DFT results

Calculations on gahnite (zinc aluminate) with HSE06@PBE yield a computed largest energy gap near the Fermi level of 5.997 eV and a computed E_LUMO − E_HOMO of 5.997 eV.
With GGA-PBEsol, we obtain for Nb substituting for Zr (site 1 of 2) in HfZr2GeO8 in Pm (1 in 4) a computed largest energy gap near the Fermi level of 3.605 eV and a computed E_LUMO − E_HOMO of 0.026 eV.
Measurements on TiO2 (TiO2(B)) find a band gap of 3.0 eV (n-type). Calculations on CaCl2-type TiO2 in Pnnm (under -1.5% of biaxial strain in the (100) plane) with HSE06 hybrid DFT yield a computed largest energy gap near the Fermi level of 3.355 eV and a computed E_LUMO − E_HOMO of 3.355 eV.
With DFT-LDA, we obtain for Sc-site Ti (site 2 of 4) in Y₂Sc₅InN₈ in C222, no. 21 (x_Ti = 10%) a computed largest energy gap near the Fermi level of 0.361 eV and a computed E_LUMO − E_HOMO of 0.000 eV.
Experimentally, unstrained BaZrO3 (cubic perovskite, Pm-3m) has a band gap of 5.3 eV. Calculations on barium zirconate in Cmmm, no. 65 (at a (110) biaxial strain of +0.8%) with GGA-PBE yield a computed largest energy gap near the Fermi level of 3.089 eV and a computed E_LUMO − E_HOMO of 3.089 eV.
Calculations on ZrSn₃S₈ in R3̄m, no. 166 with GGA-PBE yield a computed largest energy gap near the Fermi level of 0.650 eV and a computed E_LUMO − E_HOMO of 0.650 eV.
With GGA-PBE, we obtain for rubidium hexafluorostannate in P3̄, no. 147 a computed largest energy gap near the Fermi level of 5.344 eV and a computed E_LUMO − E_HOMO of 5.344 eV.
Calculations on Sn-site Ga (site 5 of 7) in tin carbide in R3m, no. 160 (x_Ga = 14.3%) with GGA-PBEsol yield a computed largest energy gap near the Fermi level of 0.541 eV and a computed E_LUMO − E_HOMO of 0.000 eV.